LaAuSe2 [Pc], on the lattice of LaAuS2 / DFT (r2SCAN) (remark: doubtful: a control may not isolate what it is meant to, or may not be quite as described) / theoretical smallest direct gap 1.908 eV
Pb2Cd2SnSe5 [C2/m] / hybrid DFT (HSE06) / theoretical smallest direct gap 0.988 eV